Q: What does HSE06 on r2SCAN geometries give for heavily Tl-doped 4H-SiC (P6_3mc) with 6.25% substitution on the C sublattice (3.0×10²¹ cm⁻³) (periodic supercell, dopant charge state q = 0, h site next to 4 Si, undoped r2SCAN cell parameters, site point group 3m, SOC not included) (remark: not checked against measurements; the structure may be peculiar to so small a cell; another form is close in energy, and other methods may prefer it; one dopant per cell can't show mixed charge states)?
A: The host-band free-carrier count per dopant is 0.00.

Task: estimate the TASK on r2SCAN+rVV10 geometries result for Te-site-doped 2H-MoTe2 (P63/mmc) with an atomic ratio P/(Te + P) of 1% (2.6×10²⁰ cm⁻³) (bulk layered host at its undoped r2SCAN+rVV10 lattice constants, regularly spaced neutral dopants, without spin-orbit effects) (remark: not checked against measurements; one dopant per cell can't show mixed charge states).
Answer: host-band free-carrier count per dopant 0.00

Task: estimate the HSE06 on r2SCAN geometries result for heavily doped InP (F-43m) with 3.12% substitution of In by Al ([Al] = 6.1×10²⁰ cm⁻³) (neutral dopants in a periodic supercell, lattice constants fixed at the undoped r2SCAN+rVV10 values, without SOC) (remark: not checked against measurements).
Answer: host-band free-carrier count per dopant 0.00, calculated undoped band-gap energy E_g0 1.393 eV and calculated E_g between filled and empty bands (doped supercell, sampled k-points) 1.422 eV

Task: estimate the LAK on r2SCAN geometries result for heavily doped InP (F-43m) with 1.56% substitution of In by Sc ([Sc] = 3.1×10²⁰ cm⁻³) (neutral dopants in a periodic supercell, lattice constants fixed at the undoped r2SCAN+rVV10 values, without SOC) (remark: not checked against measurements).
Answer: host-band free-carrier count per dopant 0.00

Task: estimate the r2SCAN result for heavily doped InAs (F-43m) with 3.12% substitution of As by P ([P] = 5.6×10²⁰ cm⁻³) (neutral dopants in a periodic supercell, lattice constants fixed at the undoped r2SCAN+rVV10 values, without SOC) (remark: not checked against measurements).
Answer: host-band free-carrier count per dopant 0.00

Task: estimate the TASK on r2SCAN geometries result for GaN (space group P63mc) with 1.39% As occupancy of the N sites (6.1×10²⁰ As atoms per cm³) (periodic dopants in the neutral charge state, lattice vectors of the r2SCAN-relaxed undoped host, spin-orbit effects omitted) (remark: not checked against measurements).
Answer: host-band free-carrier count per dopant 0.00

Task: estimate the LAK on r2SCAN geometries result for SiGe (F-43m) with O on 6.25% of the Ge sites (1.5×10²¹ cm⁻³) (ordered alloy, periodic array of neutral dopants, at the undoped r2SCAN lattice, site symmetry mm2, no spin-orbit coupling) (remark: not checked against measurements; the host is distorted throughout the cell; one dopant per cell can't show mixed charge states).
Answer: host-band free-carrier count per dopant 0.00

Task: estimate the HSE06 on r2SCAN geometries result for heavily lead-doped 4H-SiC (P6_3mc) with 1.56% carbon-site substitution (7.6×10²⁰ cm⁻³) (periodic supercell, dopant charge state q = 0, h site next to 4 Si, undoped r2SCAN cell parameters, site point group 3m, SOC not included) (remark: not checked against measurements; another form is close in energy, and other methods may prefer it).
Answer: host-band free-carrier count per dopant 0.00

Task: estimate the LAK on r2SCAN geometries result for heavily Cd-doped 4H-SiC (P6_3mc) with 6.25% substitution on the C sublattice (3.0×10²¹ cm⁻³) (periodic supercell, dopant charge state q = 0, h site next to 4 Si, undoped r2SCAN cell parameters, site point group 3m, SOC not included) (remark: not checked against measurements; the structure may be peculiar to so small a cell; another form is close in energy, and other methods may prefer it; one dopant per cell can't show mixed charge states).
Answer: host-band free-carrier count per dopant 0.00

Task: estimate the HSE06 on r2SCAN geometries result for cubic BN (F-43m) with C on 3.12% of the B sites (2.7×10²¹ cm⁻³) (periodic array of neutral dopants, at the undoped r2SCAN lattice, site symmetry 3m, no spin-orbit coupling) (remark: not checked against measurements; one dopant per cell can't show mixed charge states).
Answer: host-band free-carrier count per dopant 0.00

Q: What does r2SCAN give for Si3Ge (P-4m2) with Pb on 6.25% of the Ge sites (7.5×10²⁰ cm⁻³) (ordered alloy, periodic array of neutral dopants, at the undoped r2SCAN lattice, no spin-orbit coupling) (remark: not checked against measurements)?
A: The host-band free-carrier count per dopant is 0.00.

Q: What does HSE06 on r2SCAN+rVV10 geometries give for 2H-WSe2 (P63/mmc) with Te on 6.25% of the Se sites (2.0×10²¹ cm⁻³) (bulk layered crystal, periodic array of neutral dopants, at the undoped r2SCAN+rVV10 lattice, no spin-orbit coupling) (remark: not checked against measurements)?
A: The host-band free-carrier count per dopant is 0.00, the calculated undoped band-gap energy E_g0 is 1.496 eV and the calculated E_g between filled and empty bands (doped supercell, sampled k-points) is 1.419 eV.

Task: estimate the HSE06 on r2SCAN geometries result for heavily selenium-doped 4H-SiC (P6_3mc) with 1.56% silicon-site substitution (7.6×10²⁰ cm⁻³) (neutral dopant in a periodic supercell, quasi-cubic site with 4 C neighbors, undoped r2SCAN lattice parameters, 3m site symmetry, without SOC) (remark: not checked against measurements; another form is close in energy, and other methods may prefer it; one dopant per cell can't show mixed charge states).
Answer: host-band free-carrier count per dopant 0.00

Task: estimate the LAK on r2SCAN geometries result for AlN (P63mc) with Si on 1.39% of the Al sites (6.7×10²⁰ cm⁻³) (periodic array of neutral dopants, at the undoped r2SCAN lattice, site symmetry m, no spin-orbit coupling) (remark: not checked against measurements; another form is close in energy, and other methods may prefer it; one dopant per cell can't show mixed charge states).
Answer: host-band free-carrier count per dopant 0.00

Q: What does TASK on r2SCAN geometries give for C2/m β-Ga2O3 with 8.33% Y-for-Ga substitution (3.2×10²¹ dopants per cm³) (periodic supercell, dopant charge state q = 0, site next to 6 O, undoped r2SCAN cell parameters, SOC not included) (remark: not checked against measurements)?
A: The host-band free-carrier count per dopant is 0.00.

Task: estimate the LAK on r2SCAN geometries result for MgZnO2:W (space group Pmc2₁) with W substituting 6.25% of Mg, [W_Mg] = 1.3×10²¹ cm⁻³ (ordered alloy host, neutral dopants in a periodic supercell, lattice fixed at undoped r2SCAN values, C_s site, without spin-orbit coupling) (remark: not checked against measurements; another form is close in energy, and other methods may prefer it; one dopant per cell can't show mixed charge states).
Answer: host-band free-carrier count per dopant 0.00

Q: What does HSE06 on r2SCAN+rVV10 geometries give for 2H-WS2 (P63/mmc) with F on 6.25% of the S sites (2.3×10²¹ cm⁻³) (bulk layered crystal, periodic array of neutral dopants, at the undoped r2SCAN+rVV10 lattice, site symmetry m, no spin-orbit coupling) (remark: not checked against measurements; another form is close in energy, and other methods may prefer it; one dopant per cell can't show mixed charge states)?
A: The host-band free-carrier count per dopant is 0.00.

Q: What does r2SCAN give for heavily doped GaAs (F-43m) with 3.12% substitution of As by Sb ([Sb] = 6.9×10²⁰ cm⁻³) (periodic dopants in the neutral charge state, lattice vectors of the r2SCAN-relaxed undoped host, spin-orbit effects omitted) (remark: not checked against measurements)?
A: The host-band free-carrier count per dopant is 0.00.

Task: estimate the TASK on r2SCAN geometries result for ZnS in the cubic F-43m structure with 3.12% of the Zn atoms replaced by Ga (8.0×10²⁰ cm⁻³) (periodic dopants in the neutral charge state, lattice vectors of the r2SCAN-relaxed undoped host, spin-orbit effects omitted) (remark: not checked against measurements; one dopant per cell can't show mixed charge states).
Answer: host-band free-carrier count per dopant 0.00

Task: estimate the TASK on r2SCAN+rVV10 geometries result for S-site-doped 2H-MoS2 (P63/mmc) with an atomic ratio Si/(S + Si) of 2.08% (7.7×10²⁰ cm⁻³) (bulk layered host at its undoped r2SCAN+rVV10 lattice constants, regularly spaced neutral dopants, without spin-orbit effects) (remark: not checked against measurements; one dopant per cell can't show mixed charge states).
Answer: host-band free-carrier count per dopant 0.00

Task: estimate the TASK on r2SCAN geometries result for AlN:Sn (P63mc, [Sn] = 1.3×10²¹ cm⁻³, 2.78% of Al sites) (periodic dopants in the neutral charge state, lattice vectors of the r2SCAN-relaxed undoped host, spin-orbit effects omitted) (remark: not checked against measurements; one dopant per cell can't show mixed charge states).
Answer: host-band free-carrier count per dopant 0.00

Q: What does r2SCAN give for heavily doped GaP (F-43m) with 3.12% substitution of Ga by C ([C] = 7.7×10²⁰ cm⁻³) (periodic dopants in the neutral charge state, lattice vectors of the r2SCAN-relaxed undoped host, spin-orbit effects omitted) (remark: not checked against measurements; one dopant per cell can't show mixed charge states)?
A: The host-band free-carrier count per dopant is 0.00.